DFT results

With PBEsol on rescaled r2SCAN geometries, we obtain for an unsupported (110) film with a thickness of 3.11 nm, made of Al2 Cu1 in No. 140 (29-layer slab, Al-terminated on both sides, outermost Al–Al interlayer spacing 1.35 Å before relaxation, ordered H adlayer on the top surface at 4.9 atoms/nm², transport along [1$\bar{1}$$\bar{1}$] at 300 K) (remark: not checked against measurements) a ballistic conductance per width of 27.7 G₀/nm, a ballistic conductance per cross-sectional area of 0.689 ×10¹⁵ S/m², a ratio to the bulk's ballistic conductance per area of 0.701, a ratio to the bulk's conductivity (at the same constant relaxation time) of 0.528 and a ratio to the clean film's ballistic conductance (along the same crystal direction) of 0.842.

Calculations on a free-standing 0.87 nm thick (111) film of TiSi2 in Fddd (with a the shortest axis and c the longest, 14 atomic layers, both faces Si-terminated and cut 0.28 Å above the next Si layer, with 4.4 O atoms/nm² adsorbed in an ordered layer on the top face, 300 K, current along [10-1]) with PBEsol on rescaled r2SCAN geometries (remark: not checked against measurements; partly reconstructed from the ideal cut) yield a ballistic conductance per width (Fermi level shifted by -0.2 eV) of 4.08 G₀/nm, a ballistic conductance per width (Fermi level shifted by -0.1 eV) of 3.92 G₀/nm, a ballistic conductance per width (Fermi level shifted by +0.1 eV) of 3.16 G₀/nm and a ballistic conductance per width (Fermi level shifted by +0.2 eV) of 3.06 G₀/nm.

Calculations on a free-standing 1.2 nm thick (10-10) film of NbSi2 in P6222 (17 atomic layers, both faces Si-terminated and cut 0.66 Å above the next Si layer, 300 K, current along [0001]) with RPBE on rescaled r2SCAN geometries (remark: not checked against measurements) yield a ballistic conductance per width of 5.26 G₀/nm, a ballistic conductance per cross-sectional area of 0.336 ×10¹⁵ S/m², a ratio to the bulk's ballistic conductance per area of 0.989 and a ratio to the bulk's conductivity (at the same constant relaxation time) of 0.405.

Calculations on a free-standing 0.52 nm thick (0001) film of Pt2Al3 in P-3m1 (5 atomic layers, both faces Al-terminated and cut 0.97 Å above the next Pt layer, 300 K, current along [1-100]) with PBEsol on rescaled r2SCAN geometries (remark: not checked against measurements) yield a ballistic conductance per width of 4.33 G₀/nm, a ballistic conductance per cross-sectional area of 0.647 ×10¹⁵ S/m², a ratio to the bulk's ballistic conductance per area of 1.33 and a ratio to the bulk's conductivity (at the same constant relaxation time) of 1.13.

With RPBE on rescaled r2SCAN geometries, we obtain for an unsupported (110) film with a thickness of 3.95 nm, made of Os1 Si1 in No. 221 (19-layer slab at 300 K, current in the [001] direction) (remark: not checked against measurements) a ballistic conductance per width of 25.4 G₀/nm, a ballistic conductance per cross-sectional area of 0.493 ×10¹⁵ S/m², a ratio to the bulk's ballistic conductance per area of 1.08 and a ratio to the bulk's conductivity (at the same constant relaxation time) of 0.821.

With PBEsol + non-self-consistent spin-orbit coupling on rescaled r2SCAN geometries, we obtain for an unsupported (001) film with a thickness of 0.57 nm, made of P1 Ta1 in No. 109 (4 atomic planes, different top and bottom terminations (top: Ta), ordered array of 9 O adatoms per nm² on the upper surface, at 300 K, current flow in the poorer-conducting in-plane ⟨100⟩ direction) (remark: not checked against measurements) a ballistic conductance per width (Fermi level shifted by -0.2 eV) of 2.92 G₀/nm, a ballistic conductance per width (Fermi level shifted by -0.1 eV) of 2.86 G₀/nm, a ballistic conductance per width (Fermi level shifted by +0.1 eV) of 3.12 G₀/nm and a ballistic conductance per width (Fermi level shifted by +0.2 eV) of 3.21 G₀/nm.

Calculations on an unsupported (111) film with a thickness of 1.82 nm, made of Al1 Os1 in No. 221 (21 atomic layers thick, Al-terminated top and bottom, current in the [10$\bar{1}$] direction at 300 K) with r2SCAN (remark: not checked against measurements) yield a ballistic conductance per width of 19.0 G₀/nm, a ballistic conductance per cross-sectional area of 0.808 ×10¹⁵ S/m², a ratio to the bulk's ballistic conductance per area of 0.595 and a ratio to the bulk's conductivity (at the same constant relaxation time) of 0.318.

Calculations on an unsupported (001) film with a thickness of 1.29 nm, made of Pt2 Si1 in No. 139 (9 atomic layers thick, Si-terminated top and bottom, current in the [010] direction at 300 K) with PBEsol on rescaled r2SCAN geometries (remark: not checked against measurements) yield a ballistic conductance per width (Fermi level shifted by -0.2 eV) of 8.42 G₀/nm, a ballistic conductance per width (Fermi level shifted by -0.1 eV) of 8.23 G₀/nm, a ballistic conductance per width (Fermi level shifted by +0.1 eV) of 6.01 G₀/nm and a ballistic conductance per width (Fermi level shifted by +0.2 eV) of 6.13 G₀/nm.

Calculations on an unsupported (11$\bar{2}$0) film with a thickness of 1.13 nm, made of Mo1 P1 in No. 187 (7-atomic-layer slab, ordered F adsorption on the top side at a coverage of 5.6 × 10¹⁴ atoms/cm², conduction along [0001] at 300 K) with PBEsol on rescaled r2SCAN geometries (remark: not checked against measurements; functionals differ widely on its moments) yield a ballistic conductance per width (Fermi level shifted by -0.2 eV) of 9.00 G₀/nm, a ballistic conductance per width (Fermi level shifted by -0.1 eV) of 7.74 G₀/nm, a ballistic conductance per width (Fermi level shifted by +0.1 eV) of 8.82 G₀/nm and a ballistic conductance per width (Fermi level shifted by +0.2 eV) of 6.96 G₀/nm.

With PBEsol + non-self-consistent spin-orbit coupling on rescaled r2SCAN geometries, we obtain for an unsupported (010) film with a thickness of 1.45 nm, made of Pt1 Si1 in No. 62 (8-layer slab at 300 K, current in the [100] direction) (remark: not checked against measurements) a ballistic conductance per width of 7.79 G₀/nm, a ballistic conductance per cross-sectional area of 0.420 ×10¹⁵ S/m², a ratio to the bulk's ballistic conductance per area of 0.931 and a ratio to the bulk's conductivity (at the same constant relaxation time) of 0.567.

With PBEsol on rescaled r2SCAN geometries, we obtain for an unsupported (112) film with a thickness of 1.75 nm, made of Nb1 P1 in No. 109 ([1$\bar{1}$0] transport at 300 K, 16 atomic planes, top and bottom surfaces differ, upper one terminated by Nb) (remark: not checked against measurements; functionals differ widely on its moments) a ballistic conductance per width of 3.54 G₀/nm, a ballistic conductance per cross-sectional area of 0.158 ×10¹⁵ S/m², a ratio to the bulk's ballistic conductance per area of 2.19 and a ratio to the bulk's conductivity (at the same constant relaxation time) of 1.05.

Calculations on an unsupported (111) film with a thickness of 1.24 nm, made of Ni1 Si2 in No. 225 (conduction along [1$\bar{2}$1] at 300 K, slab of 12 atomic layers cleaved to leave Si 0.78 Å above the underlying Ni plane on each face, ordered array of 8 N adatoms per nm² on the upper face) with r2SCAN (remark: not checked against measurements; the adsorbed layer is unstable against desorbing as molecules) yield a ballistic conductance per width of 6.85 G₀/nm, a ballistic conductance per cross-sectional area of 0.427 ×10¹⁵ S/m², a ratio to the bulk's ballistic conductance per area of 0.747, a ratio to the bulk's conductivity (at the same constant relaxation time) of 0.576 and a ratio to the clean film's ballistic conductance (along the same crystal direction) of 0.852.

Calculations on an unsupported (101) film with a thickness of 1.66 nm, made of Ir1 Si1 in No. 62 (24-atomic-layer slab, both surfaces Ir-terminated, unrelaxed spacing of 0.21 Å to the subsurface Si layer, T = 300 K, transport along [010]) with RPBE on rescaled r2SCAN geometries (remark: not checked against measurements; functionals differ widely on its moments) yield a ballistic conductance per width (Fermi level shifted by -0.2 eV) of 11.4 G₀/nm, a ballistic conductance per width (Fermi level shifted by -0.1 eV) of 13.9 G₀/nm, a ballistic conductance per width (Fermi level shifted by +0.1 eV) of 13.0 G₀/nm and a ballistic conductance per width (Fermi level shifted by +0.2 eV) of 12.8 G₀/nm.

With PBEsol on rescaled r2SCAN geometries, we obtain for an unsupported (010) film with a thickness of 1.16 nm, made of Al1 Cu3 in No. 59 (a shorter than b, 9 atomic layers, Al/Cu-terminated on both faces, 300 K, current along [100]) (remark: not checked against measurements) a ballistic conductance per width (Fermi level shifted by -0.2 eV) of 14.7 G₀/nm, a ballistic conductance per width (Fermi level shifted by -0.1 eV) of 14.3 G₀/nm, a ballistic conductance per width (Fermi level shifted by +0.1 eV) of 13.3 G₀/nm and a ballistic conductance per width (Fermi level shifted by +0.2 eV) of 13.3 G₀/nm.

Calculations on an unsupported (10$\bar{1}$1) film with a thickness of 0.45 nm, made of Ti in No. 194 (4 atomic layers, both surfaces Ti-terminated and cleaved 0.37 Å above the next layer, T = 300 K, transport along [11$\bar{2}$$\bar{3}$]) with RPBE on rescaled r2SCAN geometries (remark: not checked against measurements; very sensitive to the Fermi level) yield a ballistic conductance per width of 0.791 G₀/nm, a ballistic conductance per cross-sectional area of 0.136 ×10¹⁵ S/m², a ratio to the bulk's ballistic conductance per area of 0.203, a ratio to the bulk's conductivity (at the same constant relaxation time) of 0.236 and a share of the ballistic conductance in the better-conducting spin channel of 50 %.

Calculations on an unsupported (0001) film with a thickness of 2.9 nm, made of Re in No. 194 (13-layer slab at 300 K, current in the [1$\bar{1}$00] direction) with PBEsol + non-self-consistent spin-orbit coupling on rescaled r2SCAN geometries (remark: not checked against measurements; a lower magnetic state may have been missed) yield a ballistic conductance per width of 37.6 G₀/nm, a ballistic conductance per cross-sectional area of 1.01 ×10¹⁵ S/m², a ratio to the bulk's ballistic conductance per area of 1.04 and a ratio to the bulk's conductivity (at the same constant relaxation time) of 1.02.

Calculations on an unsupported (110) film with a thickness of 4.09 nm, made of Si2 W1 in No. 139 (18-layer slab at 300 K, current in the [1$\bar{1}$$\bar{1}$] direction) with RPBE on rescaled r2SCAN geometries (remark: not checked against measurements) yield a ballistic conductance per width of 12.2 G₀/nm, a ballistic conductance per cross-sectional area of 0.229 ×10¹⁵ S/m², a ratio to the bulk's ballistic conductance per area of 1.44 and a ratio to the bulk's conductivity (at the same constant relaxation time) of 0.876.

Calculations on an unsupported (110) film with a thickness of 1.12 nm, made of Mo3 Si1 in No. 223 (13 atomic layers thick, Si-terminated top and bottom, current in the [001] direction at 300 K) with PBEsol + non-self-consistent spin-orbit coupling on rescaled r2SCAN geometries (remark: not checked against measurements) yield a ballistic conductance per width (Fermi level shifted by -0.2 eV) of 6.81 G₀/nm, a ballistic conductance per width (Fermi level shifted by -0.1 eV) of 6.81 G₀/nm, a ballistic conductance per width (Fermi level shifted by +0.1 eV) of 9.42 G₀/nm and a ballistic conductance per width (Fermi level shifted by +0.2 eV) of 9.45 G₀/nm.

Calculations on an unsupported (11$\bar{2}$0) film with a thickness of 0.4 nm, made of Al3 Ni2 in No. 164 (2-layer slab at 300 K, current in the [1$\bar{1}$00] direction) with RPBE on rescaled r2SCAN geometries (remark: not checked against measurements) yield a ballistic conductance per width (Fermi level shifted by -0.2 eV) of 6.18 G₀/nm, a ballistic conductance per width (Fermi level shifted by -0.1 eV) of 6.22 G₀/nm, a ballistic conductance per width (Fermi level shifted by +0.1 eV) of 5.04 G₀/nm and a ballistic conductance per width (Fermi level shifted by +0.2 eV) of 4.51 G₀/nm.

Calculations on an unsupported (001) film with a thickness of 2.88 nm, made of Al3 Hf1 in No. 139 (D0_22, 13-layer slab with Al termination on both sides, T = 300 K, transport along [010]) with PBEsol on rescaled r2SCAN geometries (remark: not checked against measurements) yield a ballistic conductance per width of 15.7 G₀/nm, a ballistic conductance per cross-sectional area of 0.424 ×10¹⁵ S/m², a ratio to the bulk's ballistic conductance per area of 0.815 and a ratio to the bulk's conductivity (at the same constant relaxation time) of 0.659.

Calculations on a free-standing 1.49 nm thick (110) film of AuAl2 in Fm-3m (7 atomic layers, 300 K, current along [1-10]) with r2SCAN (remark: not checked against measurements) yield a ballistic conductance per width of 13.2 G₀/nm, a ballistic conductance per cross-sectional area of 0.687 ×10¹⁵ S/m², a ratio to the bulk's ballistic conductance per area of 0.964 and a ratio to the bulk's conductivity (at the same constant relaxation time) of 0.794.

Calculations on an unsupported (101) film with a thickness of 0.75 nm, made of N1 W2 in No. 141 ([1$\bar{1}$$\bar{1}$] transport at 300 K, slab of 12 atomic layers with two tungsten-terminated surfaces, each cleaved 0.94 Å above the subsurface N/W layer) with PBEsol + non-self-consistent spin-orbit coupling on rescaled r2SCAN geometries (remark: not checked against measurements; functionals differ widely on its moments) yield a ballistic conductance per width (Fermi level shifted by -0.2 eV) of 3.83 G₀/nm, a ballistic conductance per width (Fermi level shifted by -0.1 eV) of 3.75 G₀/nm, a ballistic conductance per width (Fermi level shifted by +0.1 eV) of 4.31 G₀/nm and a ballistic conductance per width (Fermi level shifted by +0.2 eV) of 2.74 G₀/nm.

Calculations on a free-standing 1.27 nm thick (110) film of Al3Zr in I4/mmm (D023 structure, 9 atomic layers, both faces Al-terminated, 300 K, current along [1-1-1]) with PBEsol + non-self-consistent spin-orbit coupling on rescaled r2SCAN geometries (remark: not checked against measurements) yield a ballistic conductance per width of 4.91 G₀/nm, a ballistic conductance per cross-sectional area of 0.300 ×10¹⁵ S/m², a ratio to the bulk's ballistic conductance per area of 0.952 and a ratio to the bulk's conductivity (at the same constant relaxation time) of 0.822.

Calculations on an unsupported (111) film with a thickness of 1.09 nm, made of Al1 Nb3 in No. 223 (15 atomic layers thick, Al-terminated top and bottom, current in the [10$\bar{1}$] direction at 300 K) with RPBE on rescaled r2SCAN geometries (remark: not checked against measurements) yield a ballistic conductance per width of 3.22 G₀/nm, a ballistic conductance per cross-sectional area of 0.227 ×10¹⁵ S/m², a ratio to the bulk's ballistic conductance per area of 0.230 and a ratio to the bulk's conductivity (at the same constant relaxation time) of 0.110.

Calculations on a free-standing 0.98 nm thick (0001) film of Ta2N in P-3m1 (6 atomic layers, both faces Ta-terminated and cut 1.26 Å above the next N layer, 300 K, current along [1-100]) with PBEsol on rescaled r2SCAN geometries (remark: not checked against measurements) yield a ballistic conductance per width of 8.35 G₀/nm, a ballistic conductance per cross-sectional area of 0.663 ×10¹⁵ S/m², a ratio to the bulk's ballistic conductance per area of 0.951 and a ratio to the bulk's conductivity (at the same constant relaxation time) of 0.749.

Calculations on an unsupported (110) film with a thickness of 4.01 nm, made of Al1 Ru1 in No. 221 (19-layer slab at 300 K, current in the [1$\bar{1}$0] direction) with r2SCAN (remark: not checked against measurements; a slightly lower magnetic state may exist) yield a ballistic conductance per width of 51.2 G₀/nm, a ballistic conductance per cross-sectional area of 0.990 ×10¹⁵ S/m², a ratio to the bulk's ballistic conductance per area of 0.727 and a ratio to the bulk's conductivity (at the same constant relaxation time) of 0.592.

Calculations on an unsupported (110) film with a thickness of 3.95 nm, made of Ir in No. 225 (29-layer slab at 300 K, current in the [1$\bar{1}$0] direction) with PBEsol + non-self-consistent spin-orbit coupling on rescaled r2SCAN geometries (remark: not checked against measurements; a lower magnetic state may have been missed) yield a ballistic conductance per width (Fermi level shifted by -0.2 eV) of 69.0 G₀/nm, a ballistic conductance per width (Fermi level shifted by -0.1 eV) of 72.2 G₀/nm, a ballistic conductance per width (Fermi level shifted by +0.1 eV) of 73.0 G₀/nm and a ballistic conductance per width (Fermi level shifted by +0.2 eV) of 74.2 G₀/nm.

Calculations on an unsupported (100) film with a thickness of 1.24 nm, made of Co1 Si2 in No. 225 (thickness 9 atomic layers, two Si-terminated surfaces, plus an ordered top-side O adlayer, areal density 7.1 at./nm², T = 300 K, I ∥ [011]) with r2SCAN (remark: not checked against measurements; magnetic here, unlike the bulk, perhaps spuriously) yield a ballistic conductance per width of 8.98 G₀/nm, a ballistic conductance per cross-sectional area of 0.561 ×10¹⁵ S/m², a ratio to the bulk's ballistic conductance per area of 0.703, a ratio to the bulk's conductivity (at the same constant relaxation time) of 0.527, a share of the ballistic conductance in the majority spin channel of 53 % and a ratio to the clean film's ballistic conductance (along the same crystal direction) of 0.684.

With PBEsol on rescaled r2SCAN geometries, we obtain for an unsupported (100) film with a thickness of 0.45 nm, made of C1 Ta1 in No. 225 (2-layer slab at 300 K, current in the [001] direction) (remark: not checked against measurements) a ballistic conductance per width of 5.78 G₀/nm, a ballistic conductance per cross-sectional area of 1.01 ×10¹⁵ S/m², a ratio to the bulk's ballistic conductance per area of 1.06 and a ratio to the bulk's conductivity (at the same constant relaxation time) of 0.812.

Calculations on an unsupported (100) film with a thickness of 3.08 nm, made of N1 Ta1 in No. 225 (14-layer slab at 300 K, current in the [001] direction) with PBEsol + non-self-consistent spin-orbit coupling on rescaled r2SCAN geometries (remark: not checked against measurements; partly reconstructed from the ideal cut) yield a ballistic conductance per width of 48.4 G₀/nm, a ballistic conductance per cross-sectional area of 1.22 ×10¹⁵ S/m², a ratio to the bulk's ballistic conductance per area of 0.868 and a ratio to the bulk's conductivity (at the same constant relaxation time) of 0.746.

With r2SCAN, we obtain for an unsupported (0001) film with a thickness of 3.1 nm, made of Al3 Ir1 in No. 194 (24-atomic-layer slab, Al-terminated on both sides, unrelaxed spacing of 1.32 Å to the subsurface Al/Ir layer, T = 300 K, transport along [11$\bar{2}$0]) (remark: not checked against measurements; magnetic here, unlike the bulk, perhaps spuriously) a ballistic conductance per width (Fermi level shifted by -0.2 eV) of 11.1 G₀/nm, a ballistic conductance per width (Fermi level shifted by -0.1 eV) of 11.4 G₀/nm, a ballistic conductance per width (Fermi level shifted by +0.1 eV) of 11.1 G₀/nm and a ballistic conductance per width (Fermi level shifted by +0.2 eV) of 11.0 G₀/nm.

With r2SCAN, we obtain for a free-standing 1.19 nm thick (001) film of Mo2N in I41/amd (18 atomic layers, 300 K, current along the less conductive in-plane <100> axis) (remark: not checked against measurements) a ballistic conductance per width of 6.25 G₀/nm, a ballistic conductance per cross-sectional area of 0.408 ×10¹⁵ S/m², a ratio to the bulk's ballistic conductance per area of 0.442 and a ratio to the bulk's conductivity (at the same constant relaxation time) of 0.297.